First-principles data

According to DFT (r2SCAN), iron substituting for yttrium in rhombohedral YOF in R$\bar{3}$m, No. 166 has a distance from the Fe atom to its nearest neighbour, O (charge -3) of 1.95 Å and a displacement of the Fe atom from the lattice site (charge -3) of 1.15 Å.